Compound	Case	Theory	Remark	Solution energy (taking up wurtzite BeO and giving off rock-salt MgO) [eV per Be]	Magnitude of the dopant-induced change in the vacuum potential step across the slab [eV]
(100) slab in vacuum with 7 cation layers cleaved from bulk rock-salt MgO (space group Fm-3m)	1 Be (on Mg) per 79 Å² 3×3 cell, clean faces, dopants at the film centre	LDA on r2SCAN+rVV10 geometries	not checked against measurements	1.746	0.30